Calculated properties

When Al9Fe4Si6Tb [P4_2/nmc] is calculated with r²SCAN, the ε$_{1}$ at 633 nm is 21 and the imaginary permittivity ε″ at 633 nm is 29.
When VW5Al2 [P-4m2] is calculated with r²SCAN, the ε$_{1}$ at 633 nm is 7.1 and the imaginary permittivity ε″ at 633 nm is 29.
When ZrPd2Cd [Fm-3m] is calculated with r²SCAN, the ε$_{1}$ at 633 nm is 3.5 and the imaginary permittivity ε″ at 633 nm is 8.6.
When CaMo$_{6}$Se$_{8}$ [#148] is calculated with r²SCAN, the ε$_{1}$ at 633 nm is 16 and the imaginary permittivity ε″ at 633 nm is 5.5.